Calculated properties

[r²SCAN] Y2RuPt3Al4 in P-4m2: Vzz at the Y nucleus = 1.54 ×10²¹ V/m², EFG asymmetry parameter η at the Y site = 0.45, Vzz at the Ru nucleus = 8.99 ×10²¹ V/m², EFG asymmetry parameter η at the Ru site = 0.00, magnitude of e²qQ/h at the Ru site = 100 MHz, frequency of the uppermost Ru NQR line = 30.0 MHz
[r2SCAN+U] NaMgTiCl6 in C2/c: Vzz at the Na nucleus = -0.21 ×10²¹ V/m², EFG asymmetry parameter η at the Na site = 0.56, magnitude of e²qQ/h at the Na site = 0.517 MHz, frequency of the uppermost Na NQR line = 0.272 MHz, Vzz at the Mg nucleus = 0.24 ×10²¹ V/m², EFG asymmetry parameter η at the Mg site = 0.13